DFT-r2SCAN predicts that 2H-GeSi(10-10) has an ionisation energy of 4.69 eV. DFT-r2SCAN gives monoclinic Pd19Pt2Au6O30 in #12 a formation enthalpy of -0.46 eV/atom. DFT-r2SCAN predicts that rhombohedral Fe3Ni in #166 has a formation enthalpy of -0.05 eV/atom. DFT-r2SCAN gives the (100) surface of Mn4Ni3As4 in P-43m a surface energy σ of 1.17 J m-2. DFT-PBEsol gives cubic MgPtSn in #216 (wavelength: 633, thickness: 10) a lowest plasma energy ħω_p over all polarisations of 7.21 eV, a principal plasma energy ratio ħω_p,mid/ħω_p,max of 1, a photon-energy span of the optically clear window above the lowest-lying plasmon mode of 0.00 eV, a reflectance at 633 nm of 84 %, a LSPR quality factor −ε′/ε″ (λ = 633 nm) of 2.85 and a L* of 87. DFT-r2SCAN gives cubic KHgZnF6 in #216 a volume of 15.8 Å³ per atom. DFT-HSE06 predicts that orthorhombic Mn5GeO12 in #65 has a calculated bandgap of 1.77 eV. DFT-PBEsol gives Li2Y2MgHfZr3N8 in P3m1 a bulk modulus of 183 GPa. r2SCAN with independent particles and HSE06's gap, at 589 nm predicts that monoclinic TlInGaI3 in #11 (gap: HSE06, wavelength: 589, thickness: 500) has a sub-direct-gap refractive index n(589 nm) of 3.22 and a double refraction at 589 nm (if that is longer than the direct-gap wavelength) of 0.258. DFT-r2SCAN gives trigonal Nb2CH in #156 a shear modulus of 113 GPa and a Young's modulus of 291 GPa. r2SCAN+rVV10 gives hexagonal Ba5Sb3 in #193 a formation enthalpy of -1.26 eV/atom. DFT-r2SCAN gives tetragonal SrCo2Al9 in #141 a volumetric mass density of 3.86 g cm⁻³, an E_hull (compound itself excluded from the hull) of 89 meV/atom, an E_coh per atom of 3.94 eV/atom and a total DOS at the Fermi energy of 0.45 per eV per atom. Experimentally, SrCo2Al9 (P6/mmm) has a density of 3.49 g/cm³ (single crystal, measured density).